DFT results

GW (G₀W₀@PBE) gives indium oxybromide (InOBr) (space group Pmmn) (under uniaxial strain of +4.5% in the [010] direction, other dimensions fixed) a calculated band gap Eg of 3.38 eV.
GW (G₀W₀@PBE) predicts that GaAl2Sb3 (space group P3m1) (P = 3 GPa) has a calculated band gap Eg of 1.27 eV.
HSE06 gives Hf4Sn3Ge (space group P-43m) a calculated band gap Eg of 0.32 eV.
r2SCAN gives AgGaSeTe (space group Cm) (-2.4% uniaxial strain along [001]) a calculated band gap Eg of 0.00 eV.
HSE06@PBE predicts that InAl3N4 (space group P3m1) has a calculated band gap Eg of 2.46 eV.
GW (G₀W₀@PBE) gives CsKF2 (space group P4/mmm) a calculated band gap Eg of 8.19 eV.
GLLB-SC predicts that Y3GaN4 (space group Cmmm) has a calculated band gap Eg of 2.14 eV.
PBEsol gives TiWMo2Si8 (space group I-4m2) a calculated band gap Eg of 0.00 eV.
HSE06@PBE predicts that Mg3ZnO4 (space group P4/mmm) has a calculated band gap Eg of 4.31 eV.
PBEsol predicts that YScAlN3 (space group P3m1) has a calculated band gap Eg of 0.23 eV.
PBEsol predicts that ZnTiI6 (space group R-3) has a calculated band gap Eg of 0.38 eV.
revPBE gives Mn3AlC (space group Pm-3m) (-0.8% [110] uniaxial strain) a calculated band gap Eg of 0.00 eV.
HSE06@PBE gives SiGe2N4 (space group P2_1/m) (strained +4.5% in shear between [001] and [010]) a calculated band gap Eg of 4.21 eV.
PBEsol predicts that B32 LiGa (keeping the LiAl lattice) has a calculated band gap Eg of 0.00 eV.
PBEsol+U gives HfZrTi2S8 (space group Pm) a calculated band gap Eg of 0.78 eV.
HSE06@PBE predicts that W4S3Se5 (space group P3m1) has a calculated band gap Eg of 1.14 eV.